A F-for-O substitution in tetragonal Ca4AsPO in I4mm (at the chemical potential limit most favorable to the defect) was studied in r2SCAN with HSE06 band edges, where its defect formation energy at mid-gap equals -0.21 eV.